Within HSE06 with spin-orbit coupling, orthorhombic KCdCl$_{3}$ [Pnma, No. 62] is found to have a calculated band gap of 5.06 eV.
Within r²SCAN+rVV10, rhombohedral TlSbO$_{3}$ [R3m, No. 160] is found to have a calculated band gap of 1.04 eV.
Within HSE, NaLiMgSiTe4 [I-4] is found to have a calculated band gap of 2.45 eV.
IrSi2 [C2/m] was studied in HSE, where its calculated band gap equals 0.00 eV.
Within TASK, tetragonal Be$_{2}$GeSiN$_{4}$ [I$\bar{4}$, No. 82] is found to have a calculated band gap of 4.68 eV.
Within HSE, orthorhombic Ca$_{3}$AsN [Pnma, No. 62] is found to have a calculated band gap of 1.70 eV.
Within HSE, orthorhombic Al$_{3}$PSe$_{3}$ [Pmm2, No. 25] is found to have a calculated band gap of 1.94 eV.
rhombohedral NaLuO$_{2}$ [R$\bar{3}$m, No. 166] was studied in HSE, where its calculated band gap equals 5.59 eV.
Within HSE, Ga2SeS [P63mc] is found to have a calculated band gap of 2.34 eV.
Sc2O2Se [P63/mmc] was studied in HSE, where its calculated band gap equals 2.18 eV.
Within r²SCAN, VReFeSi [F-43m] is found to have a calculated band gap of 0.00 eV.
orthorhombic MoPd$_{2}$ [Immm, No. 71] was studied in r²SCAN, where its calculated band gap equals 0.00 eV.